First-principles data

crystal	symmetry	system	theory	result
TaAlCN	P3m1	-	GGA-PBEsol	N(E) within ~0.2 eV of E_F 0.486 states/eV per atom; average Fermi velocity 2.585 10⁵ m/s; shear modulus (VRH average) 79.89 GPa; Hill Young's modulus E_H 211.5 GPa; C11 337.1 GPa; C12 127.0 GPa
β-brass (ZnCu)	Pm-3m	(111) biaxial strain, ε_∥ = +2%, ε_⊥ = 0	DFT-LDA	N(E) within ~0.2 eV of E_F 0.248 states/eV per atom; average Fermi velocity 12.94 10⁵ m/s